Simulation summary

We ran HSE06 on r²SCAN geometries on the metal atom (of those within 4 Å) whose 1s level changes most at interstitial H (charge +1) in amorphous In-Ga-Zn oxide (In:Ga:Zn = 3:2:1) (remark: such values missed their lab check; a learned potential made the glass; some sites include a lasting rearrangement of the glass) and found that its max abs(C_Q) of ⁷¹Ga for 16 sites with Ga as that atom is 30.1 MHz, its 1σ scatter in the magnitude of C_Q(⁷¹Ga) over 16 sites occupied by Ga is 5.5 MHz, its mean absolute ⁷¹Ga quadrupolar coupling constant C_Q for the 12 GaO_4 sites is 20.4 MHz and its mean absolute ⁷¹Ga quadrupolar coupling constant C_Q for the 4 GaO_5 sites is 18.5 MHz.